Calculated properties

compound	system	theory	remark	transition level above valence band of β-Ga2O3 (+2/+1) [eV]
O vacancy with 2 N in place of 2 O beside it near the interface of amorphous Al2O3 on β-Ga2O3(-201)	distance into β-Ga2O3 from interface 1: 1.1 Å	DFT (r2SCAN)	one site in one model; the defect moves or rebonds away from this site; includes a wider rearrangement of the stack; a broken-symmetry spin state; the same calculation in HSE06 missed its lab check	1.16